Computed values

1. reduced-density amorphous SiO$_2$, one N2 molecule, at the migration bottleneck of one glass model, inside a ring with 8 Si and 8 O members, centred 2.76 Å from the nearest atom before gas insertion, tightest contact 2.84 Å from guest N to host O: rev-vdW-DF2 on r2SCAN+rVV10 geometries (remark: not checked against measurements; the glass is a bond-switching model; one of the path's saddles is unconfirmed, so the barrier may be too low; the top is approximate, as no saddle converged) permeation barrier (highest point on the lowest-barrier path through the glass, relative to the free gas) -0.01 eV, diffusion barrier (highest point on the lowest-barrier path through the glass, relative to the lowest-energy site) 0.26 eV